{"formula": "Mg2Fe3Sn", "sg": "R-3m", "case": "Cd substituting for Mg, 1 in 8", "xc": "DFT (PBEsol)", "unit-cell edge length a [Å]": 5.024, "lattice parameter c [Å]": 12.73, "mean dopant–neighbour distance over the 16 closest atoms [Å]": 3.020, "change in cell volume per atom [%]": 0.154}
{"formula": "antimony telluride", "case": "Cl_Te (3-fold site) in a sheet, substitution level 1/36", "xc": "r2SCAN meta-GGA", "unit-cell edge length a [Å]": 4.314, "separation of the outermost nuclei along the surface normal [Å]": 7.368, "mean dopant–neighbour distance over the 3 closest atoms [Å]": 2.983, "relative change in area per atom [%]": 0.852}
{"formula": "monoclinic Nb2HfC2", "sg": "No. 12", "case": "Mo_Nb, substitution level 1/14", "xc": "r2SCAN meta-GGA", "unit-cell edge length a [Å]": 5.413, "b lattice parameter [Å]": 9.867, "lattice parameter c [Å]": 3.218, "mean dopant–neighbour distance over the 4 closest atoms [Å]": 2.151, "change in cell volume per atom [%]": -0.538}
{"formula": "monoclinic Zr2Al4C5", "sg": "No. 12", "case": "Sc_Zr, substitution level 1/6", "xc": "r2SCAN meta-GGA", "unit-cell edge length a [Å]": 5.790, "b lattice parameter [Å]": 3.342, "lattice parameter c [Å]": 13.78, "mean dopant–neighbour distance over the 6 closest atoms [Å]": 2.386, "change in cell volume per atom [%]": -0.108}